DFT results

CCHCHO* → CCHCO* + H* on Pt(111)
functional: rev-vdW-DF2
remark: not checked against measurements
ΔE_rxn (species adsorbed separately): -0.35 eV

dissociation of BHOC(CF3)(CHC(CF3)(O))* into hfac* and BH* on the Rh(100) surface, hfac: hexafluoroacetylacetonate
functional: rev-vdW-DF2
remark: not checked against measurements
ΔE_rxn (species adsorbed separately): -0.28 eV

amorphous Si2N2O surface bearing 1.7 NH2 groups, 3.4 OH groups and 3.4 NH groups per square nanometer, etch step (*N)(*O)2SiF + HF(g) + NH3(g) → (*N)(*O)SiF2 + *OH + NH3(g) (HF breaking the Si-O back bond, with NH3 as the proton's relay), bond cleavage at the Si initially bound to F (1.59 Å), O (1.62 Å), O (1.62 Å) and N (1.70 Å), the broken bond being 1.62 Å long, 1.18 nm² cell
functional: RPBE//r2SCAN+rVV10
remark: not checked against measurements; its edge-sharing tetrahedra may be unusually reactive; one patch of a glass that a learned potential made; one site of one small amorphous model; the surface is metastable, as it has a lower form
ΣE(isolated products) − ΣE(isolated reactants): 0.00 eV
energy of the adsorbed products relative to the separated reactants: -0.46 eV
desorption energy of the gas-phase product: 0.46 eV

a-Al3O3N, reaction Al-N + H2 → Al-H + H-N of one molecule with one Al-N bond, at a 1.97 Å scissile bond chosen as representative, where the attacked aluminum has 3 O and 2 N ligands and the leaving nitrogen binds 4 Al, its other bonds at 88°, 98° and 124° to this one
functional: r2SCAN on r2SCAN+rVV10 geometries
remark: the same calculation in r2SCAN+rVV10 missed its lab check on reaction energies; a learned potential made the glass; other bonds change too; the search is unsure in glasses with a metal
ΔrE relative to the infinitely separated molecule and glass, negative if exoergic: 2.21 eV

amorphous fluorinated silicon oxide (SiOF) with 7 at.% fluorine (simulation cell Si36F8O68), reaction Si-O + HBr → Si-Br + H-O of one molecule with one Si-O bond, 3 typical bonds, averaged
functional: r2SCAN on r2SCAN+rVV10 geometries
remark: the same calculation in r2SCAN+rVV10 missed its lab check on reaction energies; the glass is a bond-switching model; at some sites the attacked bond doesn't fully break
ΔrE relative to the infinitely separated molecule and glass, negative if exoergic: 1.45 eV

low-cristobalite SiO2(101) carrying 4.9 single (Q³) SiOH groups per 100 Å², reaction In-O-H* + ZnEt2 → In-O-ZnEt* + C2H6 (next cycle's ligand exchange; following O-H* + InMe3 → O-InMe2* + CH4 and then O-InMe2* + H2O → O-InMe(OH)* + CH4 and then O-InMe(OH)* + H2O → O-In(OH)2* + CH4; the grafted In is bonded to one O and one OH of the surface), 1.63 nm² supercell
functional: RPBE//r2SCAN+rVV10
remark: not checked against measurements; other bonds change too; the starting surface has a lower form
final-state energy with the by-product desorbed, referenced to the isolated reactants: -0.85 eV
ΔE (separated reactants → adsorbed products, before desorption): -0.61 eV
desorption energy of the gas-phase product: -0.24 eV

dissociation of adsorbed CH3OH into adsorbed CH3 and adsorbed OH on Ir(111) bearing 1.9 acetylacetonate ligands per nm², 1.61 nm² cell, acac: acetylacetonate
functional: RPBE//rev-vdW-DF2
remark: not checked against measurements
ΔE_rxn (species adsorbed separately): -0.20 eV

reaction Ni(EtCp)* + H* → Ni* + EtCpH* on Al-terminated Ni2Al3(10-11), EtCpH: 1-ethylcyclopentadiene
functional: optB88-vdW//rev-vdW-DF2
remark: this method puts whole depositions too far uphill
ΔE_rxn (species adsorbed separately): 0.93 eV

hydrogenated amorphous silicon, with 10% H (modelled as H12Si108), reaction Si-H + HCl → Si-Cl + H2 of one molecule with one Si-H bond, at one 1.5 Å bond picked as typical, with the attacked Si bonded to H at 1.50, Si at 2.33, Si at 2.35 and Si at 2.48 Å, and the leaving H to 1 Si
functional: PBE0-D3(BJ) on r2SCAN+rVV10 geometries
remark: the same calculation in r2SCAN+rVV10 missed its lab check on reaction energies; a learned potential made the glass; some cells of the glass have a lower form
overall reaction energy from the separated molecule and glass to the reacted glass and gaseous by-product (negative if exothermic): -0.51 eV

SiH3Cl* → SiH3* + Cl* on Si-terminated TaSi2(10-12) with 11.8 Si/nm² preadsorbed, surface cell area 1.53 nm²
functional: optB88-vdW//rev-vdW-DF2
remark: not checked against measurements
ΔE_rxn (species adsorbed separately): -1.06 eV

the reaction Mo(NH3)P(PF3)* → Mo(NH3)P* + PF3* on Mo/N-terminated β-Mo2N(001)
functional: optB88-vdW//rev-vdW-DF2
remark: this method puts whole depositions too far uphill
ΔE_rxn (species adsorbed separately): 0.21 eV

a-Y2Si2O7, reaction Si-O + HF → Si-F + H-O of one molecule with one Si-O bond, for cleavage of one 1.65 Å bond chosen for its low final-state energy, with attack on Si bound to 4 O and the leaving O bridging 1 Si and 2 Y at 92° and 122° to the cleaved bond
functional: r2SCAN on r2SCAN+rVV10 geometries
remark: the same calculation in r2SCAN+rVV10 missed its lab check on reaction energies; a learned potential made the glass; other bonds change too; the search is unsure in glasses with a metal; the molecule falls apart with no barrier
ΔrE relative to the infinitely separated molecule and glass, negative if exoergic: -1.29 eV

surface dissociation step AlCl3F* + * → AlCl3* + F* on Al/Ru-terminated RuAl(110)
functional: rev-vdW-DF2
remark: this method puts whole depositions too far uphill
ΔE_rxn (species adsorbed separately): 0.25 eV

hydrogen transfer from adsorbed Ta(CH3O)(NH2) to the N-terminated ε-TaN(10-11) surface to form adsorbed Ta(CH3O)(NH)
functional: optB88-vdW//rev-vdW-DF2
remark: this method puts whole depositions too far uphill
ΔE_rxn (species adsorbed separately): -1.04 eV

clean β-Si3N4(0001) surface, etch step SF4(g) → 3 F (each on 1 Si) + SF (on 1 N), with the surface's Si-N parted, and Si-N and Si-N formed (SF4 breaking its S-F bond), 1.50 nm² surface cell
functional: r2SCAN+rVV10
remark: not checked against measurements; the surface is metastable, as it has a lower form
reaction energy from separated reactants to product: -8.43 eV

AlClI2* → AlClI* + I* on the Al-terminated NiAl(100) surface
functional: optB88-vdW//rev-vdW-DF2
remark: this method puts whole depositions too far uphill
ΔE_rxn (species adsorbed separately): -0.16 eV